Task: estimate the PBEsol+DMFT result for the (010) surface plane of Mn₂Fe₃Al₃ (No. 71) (5.9 Å film).
Answer: largest lasting moment of a d shell in the paramagnet 1.656 μB, largest instantaneous moment of a d shell 2.559 μB and mass enhancement of the quasiparticles 2.711

Q: What does PBEsol+DMFT give for chlorine substituting for oxygen (ClO) in Ba₃NiN₂O (No. 123) (1 in 4)?
A: The largest lasting moment of a d shell in the paramagnet is 0.580 μB and the largest instantaneous moment of a d shell is 1.106 μB.

Q: What does PBEsol+DMFT give for a neutral F interstitial in Ta2WVS8 (Pmm2) (24-atom cell)?
A: The largest lasting moment of a d shell in the paramagnet is 1.334 μB and the largest instantaneous moment of a d shell is 2.087 μB.

Q: What does PBEsol+DMFT give for Ca₂Cu₃NiAs₄ (No. 115)?
A: The largest lasting moment of a d shell in the paramagnet is 0.150 μB, the largest instantaneous moment of a d shell is 0.975 μB and the mass enhancement of the quasiparticles is 1.226.

Q: What does PBEsol+DMFT give for a (110) film of HfTi₂Se (about 10 Å thick (on the ordered crystal's own axes), with V for the outermost Ti)?
A: The largest lasting moment of a d shell in the paramagnet is 2.304 μB and the largest instantaneous moment of a d shell is 2.858 μB.

Q: What does PBEsol+DMFT give for the (101) surface of MoSi2-type Ti2Pd (I4/mmm) (5.9 Å film)?
A: The largest lasting moment of a d shell in the paramagnet is 0.508 μB, the largest instantaneous moment of a d shell is 1.768 μB and the mass enhancement of the quasiparticles is 1.343.

Q: What does PBEsol+DMFT give for zinc substituting for indium (Zn_In) in V₄InC₂Sb (No. 187) (1 in 4)?
A: The largest lasting moment of a d shell in the paramagnet is 0.276 μB and the largest instantaneous moment of a d shell is 1.825 μB.

Task: estimate the PBEsol+DMFT result for the (101) surface plane of NaFeP (No. 129) (9.8 Å film).
Answer: largest lasting moment of a d shell in the paramagnet 1.675 μB and largest instantaneous moment of a d shell 2.179 μB

Q: What does PBEsol+DMFT give for the (101) surface plane of Nb₅Te₄ (No. 87) (3.4 Å film)?
A: The largest lasting moment of a d shell in the paramagnet is 0.139 μB, the largest instantaneous moment of a d shell is 1.745 μB and the mass enhancement of the quasiparticles is 1.128.

Q: What does PBEsol+DMFT give for the (110) surface of VCo2Ga (Fm-3m) (8.0 Å film)?
A: The largest lasting moment of a d shell in the paramagnet is 0.428 μB, the largest instantaneous moment of a d shell is 1.959 μB and the mass enhancement of the quasiparticles is 1.548.

Q: What does PBEsol+DMFT give for the neutral niobium vacancy (VNb) in ordered Ta₀.₅Nb₀.₅C (No. 160) (28-atom cell)?
A: The largest lasting moment of a d shell in the paramagnet is 0.043 μB and the largest instantaneous moment of a d shell is 1.656 μB.

Task: estimate the PBEsol+DMFT result for ZrMn₆AlIn₅ (No. 187).
Answer: largest lasting moment of a d shell in the paramagnet 3.341 μB and largest instantaneous moment of a d shell 3.541 μB